DFT results

(010)-oriented HfO4Sn surface in Cmmm, d_slab = 13.6 Å; HSE06@PBE; calculated bandgap: 3.66 eV
Cu2InScO4 in P-3m1, (11-20) surface, 4.9 Å film; DFT-r2SCAN; calculated bandgap: 0.67 eV